Calculated properties

When monoclinic ordered Al0.125Ga0.875As0.5Sb0.5 (Pm, No. 6) is calculated with AM05, the E_mix (ref. Ga2AsSb and Al2AsSb, both R3m) is -3.039 meV/atom.